- Bi3SbS6, neutral Bi monovacancy (site 3 of 3) in a sheet, 30-atom cell: r2SCAN+D4 (remark: doubtful) CBM depth below vacuum 5.38 eV
- GaInS2, neutral Ga-on-In antisite in a sheet, 36-atom cell: PBE (remark: doubtful) CBM depth below vacuum 4.44 eV
- zinc-blende gallium(III) antimonide (110) surface [F-43m, No. 216], 6.5 Å film: HSE06 CBM depth below vacuum 4.54 eV [experimental value: electron affinity 4.06 eV (single crystal, (110) face, photoelectric threshold minus gap)]
- Sn2GeSe6 [R-3, No. 148], freestanding sheet, 1 layer: LDA CBM depth below vacuum 5.66 eV
- BN [Fmm2], sheet, 3 layers: rev-vdW-DF2 CBM depth below vacuum 2.09 eV [experimental value: BN (cubic, F-43m): electron affinity -0.3 eV]
- SnPbTe2 (11-20) surface [R-3m, No. 166], 9.0 Å film: PBEsol CBM depth below vacuum 3.98 eV
- Cd3HgZnTe5 [R3m], (11-20) surface, 4.6 Å film: PBE CBM depth below vacuum 3.55 eV
- CuPt-ordered InGaAs2 [R3m], (11-20) surface, 10.6 Å film: HSEsol CBM depth below vacuum 4.02 eV
- 1T-stannic selenide, freestanding sheet, 2 layers: r2SCAN+D3(BJ) CBM depth below vacuum 5.28 eV [experimental value: SnSe2 (P-3m1): electron affinity 5.18 eV (n-type)]
- hexagonal gallium monosulfide, freestanding sheet, 4 layers: r2SCAN+D3(BJ) CBM depth below vacuum 3.83 eV
- GaIn3N4 (11-20) surface [R3m, No. 160], 5.2 Å film: HSE06 CBM depth below vacuum 4.27 eV
- orthorhombic caesium lead bromide (010) surface, 9.1 Å film: PBEsol CBM depth below vacuum 2.74 eV
- Cd5S2SeTe2 (11-20) surface [R3m, No. 160], 4.3 Å film: PBE CBM depth below vacuum 3.33 eV
- SnSi3 (100) surface [Pmn2_1, No. 31], 10.1 Å film, hydrogen-capped: WC CBM depth below vacuum 3.65 eV
- MgHgSeTe [R3m], (11-20) surface, 6.7 Å film: PBE CBM depth below vacuum 3.69 eV
- Al4GaAs3Sb2 (11-20) surface [R3m, No. 160], 4.2 Å film: HSE06 CBM depth below vacuum 3.46 eV
- CdPbTe2 (10-10) surface [R-3m, No. 166], 6.5 Å film: PBEsol CBM depth below vacuum 4.21 eV
- BPC2 [P2221], (110) surface, 5.7 Å film: PBEsol CBM depth below vacuum 4.59 eV
- anatase (titanium(IV) oxide), (110) face, 5.3 Å film: PBEsol CBM depth below vacuum 4.40 eV [experimental value: TiO2 (anatase, I41/amd): electron affinity 4.1 eV (conduction band minimum relative to vacuum)]
- Ge5SSe2Te2 (010) surface [Cm, No. 8], 6.0 Å film: revTPSS (remark: doubtful: the cell's symmetry or starting geometry may have kept it from a lower structure) CBM depth below vacuum 4.42 eV
- InTe (indium(II) telluride), freestanding sheet: HSE03 CBM depth below vacuum 3.95 eV
- GaIn2As3 (100) surface [Imm2, No. 44], 4.2 Å film: AM05 CBM depth below vacuum 3.32 eV
- WSSe [R3m], sheet, 1 layer: HSE06@PBE (remark: doubtful) CBM depth below vacuum 2.90 eV
- AlAs (aluminium arsenide), (110)-oriented film, about 12 Å thick, with Sb for the outermost As: PBEsol CBM depth below vacuum 4.25 eV